| Crystal | System | Theory | Remark | Shortest Si-Rh distance [Å] | Bader charge of the Si solute [e] | Expansion normal to the boundary, relative to the clean one [Å] |
|---|---|---|---|---|---|---|
| Si at the Σ5 (210)[001] symmetric tilt grain boundary in fcc Rh | replacing Rh, 3.1 solute atoms per nm² | r2SCAN | the solute changed the boundary's structure | 2.36 | 1.01 | -0.21 |